Computed values

trigonal ordered Ta$_{0.75}$Nb$_{0.25}$Zn$_2$ (P3m1)
functional: r2SCAN
resistivity times mean free path along worst axis: 33.1 ×10⁻¹⁶ Ω m²

monoclinic IrY$_3$Ca (P2$_1$/m)
functional: r2SCAN
resistivity times mean free path along worst axis: 47.6 ×10⁻¹⁶ Ω m²
spin polarisation of current: 14 %